DFT results

According to r2SCAN, Cu3Ra2O4Br2 (#139) has a magnetic moment of 0.08 μB per atom.
According to r2SCAN, Ga3PtPdRhSc3 (#174) has a unscreened plasma energy of free electrons of 3.09 eV, a lowest plasmon of 14.30 eV, a sunlight absorbed by an opaque piece of 46 %, a daylight through a 10 nm film of 23 %, a width of hyperbolic range of 0.00 eV and a mean interband ε2 from 800 to 2500 nm of 33.
At the r2SCAN level, MgBiLiF6 (#163) shows an electron density of states mass of 3.1 m_e, an effective density of conduction states at 300 K of 1.4e+20 per cm³, a distance to the next conduction band of 0.41 eV, a hole mass of 1.5 m_e, a hole density of states mass of 2.4 m_e and an effective density of valence states at 300 K of 9.5e+19 per cm³.
According to r2SCAN, Hf3UN4 (#166) has a sizes of spin moments (with spin-orbit coupling, U) of 1.46 μB and a net spin moment (with spin-orbit coupling) of 1.87 μB per formula unit.
At the r2SCAN+rVV10 level, AuAgTe2 (#12) shows an electrons per atom (filled shells, Ag 4d) of 9.8, a band centre from the Fermi level (filled shells, Ag 4d) of -4.68 eV, an electrons per atom (filled shells, Au 5d) of 9.6, a band centre from the Fermi level (filled shells, Au 5d) of -4.28 eV, an electrons per atom (filled shells, Te 5s) of 1.9 and a band centre from the Fermi level (filled shells, Te 5s) of -11.54 eV.
According to r2SCAN+U, FeCa2O3Cl (#129) has an elastic constant (C11) of 166 GPa, an elastic constant (C12) of 89.9 GPa, an elastic constant (C13) of 39.6 GPa, an elastic constant (C33) of 62.5 GPa, an elastic constant (C44) of 46.3 GPa and an elastic constant (C66) of 76.8 GPa.
According to HSE06, RuCs2O3 (#190) has a computed least direct gap of 3.42 eV.
According to r2SCAN + spin-orbit coupling, HgCaO2 (#166) has a valence spin splitting of 0.00 meV, a valence spin splitting coefficient α of 0.00 eV Å, a conduction spin splitting of 0.00 meV and a conduction spin splitting coefficient α of 0.00 eV Å.